First-principles data

ZnNi2FeN (P4/mmm) / PBEsol+DMFT / max. long-lived d moment (PM state) 1.826 Bohr magnetons / instantaneous d-shell moment (maximum over sites) 2.296 Bohr magnetons